At the r2SCAN+rVV10 level, an Al atom (bonded to 3 Cl, and to N of the surface) of intact adsorbed AlCl3 on TiN(111) with NH adsorbed at 100% of the lattice positions that the next N atoms would occupy (adsorbed at an areal density of 1.08/nm²) (remark: an idealized termination; a bond of the surface opens) shows a smallest bonded Al–Cl distance of 2.17 Å, a longest Al–Cl bond of 2.18 Å, an Al(adsorbate)-N(surface) bond distance of 1.86 Å and a perpendicular height above the outermost heavy atom of the adsorbate-free substrate of 1.9 Å.